First-principles data

With r²SCAN+rVV10, we obtain for WC(10-10) deposited on BeO(11-20) a smallest cross-interface atomic separation of 1.58 Å and an interface dipole of 1.58 eV.
Calculations on CrB(111) deposited on HfS<sub>2</sub>(0001) with r²SCAN+rVV10 yield a smallest cross-interface atomic separation of 2.40 Å and an interface dipole of -0.09 eV.
Calculations on Mo<sub>3</sub>Ga(110) deposited on SrY<sub>2</sub>O<sub>4</sub>(001) with r²SCAN+rVV10 (remark: this method failed a lab check: work of separation) yield a work of separation per unit area of 1.75 J/m^2.
With r²SCAN+rVV10, we obtain for the Ag(111)/YOF(0001) (rhombohedral oxyfluoride type) interface a film–substrate separation of 2.70 Å.
Calculations on the Cd<sub>x</sub>Mg<sub>1−x</sub>S (x = 0.0625)/Ge<sub>1−x</sub>Sn<sub>x</sub> (x = 0.0625) interface on a (110) Ge<sub>0.9375</sub>Sn<sub>0.0625</sub> substrate with HSE06 + SOC yield a valence-band edge of Cd<sub>0.0625</sub>Mg<sub>0.9375</sub>S above that of Ge<sub>0.9375</sub>Sn<sub>0.0625</sub> of -3.168 eV, a calculated bandgap of Cd<sub>0.0625</sub>Mg<sub>0.9375</sub>S of 4.187 eV and a calculated bandgap of Ge<sub>0.9375</sub>Sn<sub>0.0625</sub> of 0.482 eV.
Calculations on B in place of Si at the interface of NiSi(001) on Si(001) (1.12×10¹⁴ per cm²) with HSE06 (remark: another sort of site lies lower; the contact is strongly strained; an idealized interface; the same calculation in r2SCAN failed its lab check) yield a ΔE vs. main interface site (Si site, Si interior) of 1.08 eV, an E(Si site, 3rd atomic layer of Si) − E(main interface site) of 0.58 eV, an E<sub>rel</sub> of the interface interstitial vs. the main interface site of -0.02 eV, an energy with respect to the main interfacial site when replacing Si in the first atomic layer of silicon of 0.00 eV and an energy difference ΔE (Si site in the bulk-like region of NiSi minus main interfacial site) of 1.68 eV.
With r²SCAN with HSE06 band edges, we obtain for AuSb2 on 4H-SiC(000-1) (remark: this method failed its lab check) a Schottky barrier height for electrons of 1.21 eV and a Schottky barrier height for holes of 1.93 eV.
With r²SCAN+rVV10, we obtain for the TiN(001)/Ti<sub>5</sub>Si<sub>3</sub>(10−10) (Mn5Si3 type) interface an interface separation energy of 1.99 J/m^2, a work of adhesion (lesser of the work of separation and twice the metal surface energy) of 1.99 J/m^2, a θ<sub>c</sub> of 83 deg and a film–substrate separation of 2.29 Å.
Calculations on MgSiAs<sub>2</sub>(001) on AlInAs<sub>2</sub>(001) [zincblende (100)], lattice match 2 with r²SCAN+rVV10 with dielectric-dependent hybrid r²SCAN band edges (remark: not checked against measurements) yield a valence-band edge of MgSiAs<sub>2</sub> above that of AlInAs<sub>2</sub> of -0.19 eV and a conduction-band edge of MgSiAs<sub>2</sub> above that of AlInAs<sub>2</sub> of 0.19 eV.
Calculations on the Al<sub>x</sub>Ga<sub>1−x</sub>N (x = 0.8125)/AlN interface on a (10−10) In<sub>0.0625</sub>Al<sub>0.9375</sub>N substrate with HSE06 + SOC (remark: this method failed a lab check: barrier for holes) yield a valence-band edge of Al<sub>0.8125</sub>Ga<sub>0.1875</sub>N above that of AlN of 0.173 eV.
With r²SCAN+rVV10 with HSE06 band edges, we obtain for MgAl<sub>2</sub>O<sub>4</sub>(111) on LuPO<sub>4</sub>(110) a valence-band edge of MgAl<sub>2</sub>O<sub>4</sub> above that of LuPO<sub>4</sub> of 2.61 eV and a conduction-band edge of MgAl<sub>2</sub>O<sub>4</sub> above that of LuPO<sub>4</sub> of 1.59 eV.
Calculations on TaSb<sub>2</sub>(20-1) deposited on Gd<sub>2</sub>O<sub>3</sub>(110) with r²SCAN+rVV10 (remark: this method failed a lab check: work of separation) yield a work of separation per unit area of 0.75 J/m^2.
With r²SCAN+rVV10, we obtain for NiSi<sub>2</sub>(111) deposited on CaZn<sub>2</sub>As<sub>2</sub>(0001) (remark: this method failed a lab check: work of separation) a work of separation per unit area of 1.16 J/m^2.
With r²SCAN with HSE06 band edges, we obtain for a PtTe/CdZnTe<sub>2</sub>(110) Schottky contact (remark: this method failed its lab check) a Schottky barrier height for electrons of 0.76 eV and a Schottky barrier height for holes of 0.71 eV.
Calculations on BaBiO<sub>3</sub>(10-1) deposited on cubic CdSe(110) with r²SCAN+rVV10 yield a work of separation per unit area of 0.80 J/m^2, a smallest cross-interface atomic separation of 1.80 Å and an interface dipole of -0.34 eV.
With r²SCAN+rVV10 with HSE06 band edges, we obtain for P-3m1 SrMg2Sb2(10-11) on P63mc BeO(11-20) a valence-band edge of SrMg<sub>2</sub>Sb<sub>2</sub> above that of BeO of 5.22 eV and a conduction-band edge of SrMg<sub>2</sub>Sb<sub>2</sub> above that of BeO of -3.08 eV.
Calculations on c-BN(110) on Sc<sub>2</sub>O<sub>3</sub>(110) with r²SCAN+rVV10 with HSE06 band edges yield a valence-band edge of BN above that of Sc<sub>2</sub>O<sub>3</sub> of 1.47 eV and a conduction-band edge of BN above that of Sc<sub>2</sub>O<sub>3</sub> of 1.57 eV.
With HSE06, we obtain for As_Si substitutional impurity at the TiSi(111)∥Si(001) interface (1.12×10¹⁴ cm⁻²) (remark: an idealized interface; the same calculation in r2SCAN failed its lab check) an electron injection barrier at the contact of 0.50 eV and a Schottky barrier height to p-type material, φ<sub>Bp</sub> of 0.65 eV.
With r²SCAN+rVV10, we obtain for MoO<sub>3</sub>(100) deposited on Ga<sub>2</sub>AsP(100) [zincblende (110)] a work of separation per unit area of 0.48 J/m^2, a smallest cross-interface atomic separation of 1.98 Å and an interface dipole of 1.15 eV.
Calculations on Fd-3m CoAl2O4(110) on R3m BaTiO3(11-20) with r²SCAN+rVV10 with HSE06 band edges yield a valence-band edge of CoAl<sub>2</sub>O<sub>4</sub> above that of BaTiO<sub>3</sub> of 1.14 eV and a conduction-band edge of CoAl<sub>2</sub>O<sub>4</sub> above that of BaTiO<sub>3</sub> of 2.56 eV.
With r²SCAN+rVV10 with HSE06 band edges, we obtain for 1L-In2Se3-oct/1L-MoTe<sub>2</sub> (remark: unreliable, as it has next to no gap; this method failed a lab check: barrier for holes) a valence-band edge of MoTe<sub>2</sub> above that of In<sub>2</sub>Se<sub>3</sub>-oct of 1.288 eV.
With r2SCAN, we obtain for LaSi2 on InAlAs2(001) an interfacial energy of -0.39 J/m^2.
With r²SCAN+rVV10, we obtain for the Cu(111)/Mo<sub>2</sub>N(001) (anti-anatase type) interface an interface separation energy of 3.00 J/m^2, a work of adhesion (lesser of the work of separation and twice the metal surface energy) of 3.00 J/m^2, a θ<sub>c</sub> of 52 deg and a film–substrate separation of 2.26 Å.
Calculations on a film of NbAs<sub>2</sub>(001) on cubic La<sub>2</sub>O<sub>3</sub>(110) with r²SCAN+rVV10 with HSE06 band edges (remark: this method failed a lab check: a barrier's change between two metals on one substrate) yield a Schottky barrier height for electrons of 1.46 eV and a Schottky barrier height for holes of 3.45 eV.